Calculated properties

B2 HfCo (Pm-3m) / AM05 / μ_spin(Hf): 0.00 μB / μ_spin(Co): 0.00 μB
C15 HfCo2 (Fd-3m, No. 227) / rev-vdW-DF2 / μ_spin(Hf): 0.06 μB / μ_spin(Co): 0.35 μB
C14 HfMn2 (P63/mmc, No. 194) / vdW-DF3-opt2 / μ_spin(Hf): 0.07 μB / μ_spin(Mn): 0.89 μB